Calculated properties

Task: estimate the DFT-r2SCAN result for CaMgO2 (R-3m).
Answer: E_f -3.0 eV/atom

Q: What does r2SCAN+U give for O7Tl2V3 (C2/m, monoclinic)?
A: The E_f is -2.1 eV/atom.

Task: estimate the r2SCAN+rVV10 result for AsAuTe (C2/c, monoclinic).
Answer: E_f -0.1 eV/atom

Task: estimate the r2SCAN+U result for AlO4V (C2221, orthorhombic).
Answer: E_f -2.7 eV/atom

Q: What does DFT-r2SCAN give for BMgPd3 (I4/mcm, tetragonal)?
A: The E_f is -0.5 eV/atom.

Task: estimate the r2SCAN+D4 result for alpha-SnS (Pnma).
Answer: E_f -0.5 eV/atom
Measurements on SnS (Pnma) find a formation enthalpy of -100 kJ/mol (298 K).

Task: estimate the HSE06+D3 result for AgP3Sn2 (Cmc21, orthorhombic).
Answer: E_f 0.0 eV/atom

Task: estimate the optB86b-vdW result for B2N2ScZr2 (R-3m, rhombohedral).
Answer: E_f -1.6 eV/atom

Q: What does DFT-r2SCAN give for BC5Li2 (Cmcm, orthorhombic)?
A: The E_f is -0.2 eV/atom.

Q: What does DFT-r2SCAN give for Ge4O4Se4SiTe2 (I-4, tetragonal)?
A: The E_f is -1.0 eV/atom.

Task: estimate the DFT-HSE06 result for Hf3K2O8 (P21/m, monoclinic).
Answer: E_f -2.9 eV/atom

Task: estimate the r2SCAN+U result for F8H2Mn5 (C2/m, monoclinic).
Answer: E_f -2.3 eV/atom

Task: estimate the DFT-r2SCAN result for Ca3Ta2Nb4O12 (Pmm2).
Answer: E_f -2.9 eV/atom

Task: estimate the DFT-r2SCAN result for CoOsRe3 (Pmma, orthorhombic).
Answer: E_f 0.0 eV/atom

Task: estimate the r2SCAN+rVV10 result for SSe3Tc2 (P-1, triclinic).
Answer: E_f -0.6 eV/atom

Task: estimate the optB86b-vdW result for ClIn (Fm-3m, cubic).
Answer: E_f -0.9 eV/atom
As measured, ClIn (P213) has a formation enthalpy of -186 kJ/mol (298 K).

Q: What does r2SCAN+U give for Li5CuO3 (Pm) (no spin)?
A: The E_f is -1.7 eV/atom.

Q: What does DFT-r2SCAN give for InNaS4Y2 (R-3m, rhombohedral)?
A: The E_f is -1.9 eV/atom.

Task: estimate the r2SCAN+U result for Ba8Sr2Mg2Ga2OsTa2W3O30 (Immm).
Answer: E_f -2.9 eV/atom

Q: What does r2SCAN+rVV10 give for Li2PbSe3 (Cmc21)?
A: The E_f is -0.8 eV/atom.

Task: estimate the DFT-r2SCAN result for Ca3Sb2 (Pnma, orthorhombic).
Answer: E_f -1.2 eV/atom
Experiment gives Ca3Sb2 (La2O3 type (D5_2), P-3m1) a formation enthalpy of -728 kJ/mol (298 K).

Q: What does DFT-r2SCAN give for Ag3Hg2In (P2/c, monoclinic)?
A: The E_f is 0.0 eV/atom.

Q: What does DFT-r2SCAN give for LiCa4AlAs4 (P21)?
A: The E_f is -1.3 eV/atom.

Task: estimate the rev-vdW-DF2 result for GaSbTe (Pnma, orthorhombic).
Answer: E_f -0.2 eV/atom

Task: estimate the DFT-r2SCAN result for Ge2La3N11Si2Ti2 (P42bc, tetragonal).
Answer: E_f -1.3 eV/atom

Task: estimate the DFT-r2SCAN result for Ge2Re4Tb (Cmmm, orthorhombic).
Answer: E_f -0.3 eV/atom

Q: What does r2SCAN+rVV10 give for Be24Mg6S5Se25 (Pm, monoclinic)?
A: The E_f is -1.1 eV/atom.

Task: estimate the r2SCAN+rVV10 result for NbO2Rb (Pma2, orthorhombic).
Answer: E_f -2.3 eV/atom

Q: What does DFT-r2SCAN give for β-GaInO3?
A: The E_f is -2.0 eV/atom.

Q: What does rev-vdW-DF2 give for Bi2Ca11O11 (Pmna, orthorhombic)?
A: The E_f is -2.9 eV/atom.

Task: estimate the rev-vdW-DF2 result for O2Sr (Cmce, orthorhombic).
Answer: E_f -2.1 eV/atom
When O2Sr (I4/mmm) is measured, the formation enthalpy is -151.71 kcal/mol.

Task: estimate the DFT-HSE06 result for SrSnTeO6 (P312).
Answer: E_f -1.8 eV/atom